Calculated properties

RPBE-D3//r2SCAN+rVV10 predicts that AlCl₃ adsorption on GaN(0001) with Cl coverage of three quarters relative to the top Ga atoms (coverage 0.95 × 10¹⁴ cm⁻², molecular state) (remark: not checked against measurements; the slab has an unscreened polarization field) has an E_ads (vs. ½ Al₂Cl₆) of 0.16 eV.